Calculated properties

Formula; Space group; System; Functional; Remark; Result
F2NiPd(11-20) surface; R-3m, No. 166; 4.3 Å thick film; BLYP; doubtful: it includes the strain energy of another functional's geometry; surface energy per unit area 0.51 J m⁻²
Au6In2Sn(100) surface; C2/m, No. 12; 6.5 Å thick film; HISS; -; workfunction 4.26 eV
InMnRh2; Fm-3m, No. 225; indium-site zinc, 1-in-8 replacement; HSE06; not the ground state; substitutional energy 0.85 eV
Ru2PtGa3; P4/mmm; (101) surface, 8.6 Å film; HSE06; -; calculated E_g 0.00 eV
PtSr3; R-3c, No. 167; -; r2SCAN; -; atomic volume 42.9 Å^3/atom
MgHf2Pd9; P4/mmm; neutral Pd-on-Hf antisite, 24-atom cell; r2SCAN; -; "mean outward displacement of first-shell atoms from the defect site -0.001 Å; maximum host-atom displacement 0.079 Å"
CuPdSc(100) surface; Cmcm, No. 63; 8.5 Å thick film; r2SCAN+D3(BJ)-ATM; -; density of states N(E) averaged over approximately E_F ± 0.2 eV 0.602 states/eV per atom
Al5Ti4(110) surface; I4/mmm, No. 139; 18.3 Å thick film; r2SCAN; -; "avg. NN distance r_NN 2.735 Å; z_max − z_min of the slab's atomic positions 16.42 Å; shortest interatomic contact 2.689 Å"